Calculated properties

rhombohedral AgInSe₂ (silver indium selenide) (space group R3m), Pm-type order, 50% pairs of dissimilar atoms by HSE06 -> calculated band gap 0.0 eV [measured: AgInSe2 (I-42d): band gap 1.18 eV]
monoclinic C₁₈H₁₀Cl₂N₂O₄ (space group P2₁/c) by PET-MAD-S 1.6+D3(BJ) (machine-learned potential) -> lowest optical phonon at the zone centre (negative if imaginary) 37.92 cm⁻¹
monoclinic Ag2 S3 Si1 (space group Cc), lattice parameters set to Ag₂GeS₃ values by HSE06 -> calculated smallest direct gap 2.345 eV
monoclinic MnRuI₆ (manganese ruthenium iodide) (space group C2/m) by HSE06 -> largest spin moment on one atom 4.496 μB
monoclinic Ag2 Hg1 S3 Si1 Te1 (space group Cm), (010) plane strained biaxially by +2%, remaining dimensions unchanged by PBEsol (remark: doubtful: the gap is so narrow that the bands may be crossed or inverted) -> calculated smallest direct gap 0.258 eV
B1 cadmium oxide, +1.6% (001) biaxial strain by r2SCAN -> density 7.956 g/cm³, mean distance to the nearest neighbour 2.327 Å, shortest distance from O to its first shell of neighbours 2.327 Å, longest distance from O to its first shell of neighbours 2.400 Å, strain normal to the (001) plane -1.511 % [measured: unstrained CdO (Fm-3m): density 8.15 g/cm³ (293 K, crystalline)]
Cd2PtSn (space group Cmc21), -0.5% uniaxial strain along [001] by PBEsol -> density of states within about 0.2 eV of the Fermi level 0.341 states/eV per atom
orthorhombic Mo₃C₂ (molybdenum carbide) (space group Cmcm), lattice parameters set to Fe₃C₂ values by PBEsol -> calculated band gap 0.0 eV [measured: unstrained Mo3C2 (phase not stated): band gap 0 eV (metallic, no gap)]
trigonal Ru₂Si₃ (ruthenium sesquisilicide) (space group P-3m1) by PET-OMAD-S (machine-learned potential) -> energy of formation -0.5 eV per atom
orthorhombic Ru-Ni compound Ru₃Ni₅ (space group Cmmm) by SevenNet-l3i5 (machine-learned potential) -> shear modulus (Hill average) 78.86 GPa, Young's modulus (Hill average) 214.2 GPa, Poisson's ratio (Hill average) 0.358, longitudinal speed of sound in a polycrystal 5.870 km/s, transverse speed of sound in a polycrystal 2.759 km/s, elastic Debye temperature 404.4 K
hexagonal CeZnGe (cerium zinc germanide) (space group P6₃/mmc) by r2SCAN -> net moment 0.5 μB per atom
monoclinic Ge1 Ir2 Si3 Ti4 (space group Cm) by r2SCAN -> density of states within about 0.4 eV of the Fermi level 0.486 states/eV per atom, energy relative to the Amm2 order -0.396 meV/atom
tetragonal Co2 Hf1 Pt2 Zn2 Zr1 (space group P-4m2) by HSE06 (remark: doubtful: it includes the strain energy of another functional's geometry) -> energy of formation -0.8 eV per atom
tetragonal NaAgCrO₄ (sodium silver chromium oxide) (space group I-4) by PET-MAD-S 1.6 (machine-learned potential) -> shear modulus (Hill average) 5.70 GPa, Young's modulus (Hill average) 16.27 GPa, elastic constant C11 53.77 GPa, elastic constant C12 31.80 GPa, elastic constant C13 34.48 GPa, elastic constant C33 35.96 GPa
monoclinic Fe-Co-Ni compound Fe₆CoNi₅ (space group P2/m), under 9 GPa pressure by PBEsol -> longest distance from Fe to its first shell of neighbours 2.457 Å, change in volume -4.020 %
monoclinic C₆H₈N₂ (space group P2₁/c), under 4.5 GPa pressure by evGW0@r²SCAN -> calculated smallest direct gap 5.219 eV